We ran rev-vdW-DF2 on an interstitial nitrogen impurity just beneath the (100) face of molybdenum (1.3 N atoms/nm², lowest-energy site within 2.15 Å below the surface) (remark: this method missed its lab check on pure metals; run without spin, though it may be magnetic) and found that its absorption energy of N relative to NH3(g) − 3/2 H2(g) (negative = exothermic) is 0.38 eV. When the solute Co on the (0001) surface of Ru [P63/mmc] (unreconstructed, with the A step (close-packed, with a square microfacet), on the vicinal (01-19) surface with terraces 10.5 Å wide on average, between A and B steps in turn, one Co per 8.1 Å of step, with Co in place of a top-layer Ru atom at the step's foot) is calculated with RPBE on rescaled PBEsol geometries, the μ(Co) is 1.3 μ_B. We ran r2SCAN+rVV10 on the etch step (*Ge)GeH2F → *GeF + GeH2(g) (GeH2 leaving) on H-terminated Ge(111) (one H per surface Ge atom) (simulation cell of 1.25 nm²) (remark: the saddle covers only part of the step) and found that its zero-point energy correction to the activation energy is -0.06 eV. We ran RPBE on r2SCAN geometries on an extra Y atom in amorphous Ir45Ta55 (relaxed from the largest voids, mean over sites) (remark: not checked against measurements; a learned potential made the glass) and found that its E_sol (ref. bulk Y) is 1.02 eV and its E_sol at the saddle point of the easiest hop, referenced to bulk Y is 3.94 eV. When a single layer of NbOI2-structured NbOFCl with Cl and F alternating on the bridging sites and the metal atoms paired across Cl (structural relaxation initialized in a polar state) is calculated with r2SCAN+rVV10 (remark: not checked against measurements; another form is lower than the polar one), the valence band maximum relative to the vacuum above (at X) is -5.951 eV and the CBM at Y vs. vacuum (top surface) is -5.033 eV. When the reaction Si-O + H2S → Si-SH + H-O of one molecule with one Si-O bond in amorphous Si2N2O (mean over 3 typical bonds) is calculated with r2SCAN on r2SCAN+rVV10 geometries (remark: barely checked against measurements; a learned potential made the glass; probably about 0.2 eV too low, to judge by coupled cluster on molecules; at some sites the attacked bond doesn't fully break; includes the molecule's move from another atom, where it may react more easily; at some sites a higher saddle may lie on the way), the transition-state energy above the molecule's lowest state beside the bond is 2.27 eV. We ran rev-vdW-DF2 on Ni(dmap)2 adsorbed on Al/Ni-terminated NiAl(110) precovered with 4.9 Al(CH3) per nm² (1.64 nm² cell, dmap: 1-dimethylamino-2-propoxide) (remark: this method missed its lab check on clean surfaces; the layer rearranges into a higher form than its reference, and a lower one may exist; an adsorbed state may be short-lived) and found that its adsorbate binding energy (negative = attractive) is -1.12 eV and its ΔE_ads relative to the clean surface (positive = weaker adsorption) is 0.91 eV. We ran DFT-r2SCAN on interstitial O near the interfaces of HfO2 on an interfacial SiO2 layer on Si(001) (0.8 Å into the Si from interface 1, the upper (001) face of Si against SiO2, bonded to 2 Si at charge 0, bonded to 2 Si at charge -2, Fermi level at the VBM of Si, against O2 molecules) (remark: one site in one model; the defect moves or rebonds away from this site; not converged with the cell's size; not checked against measurements) and found that its defect formation energy E_f for q = 0 is -3.94 eV.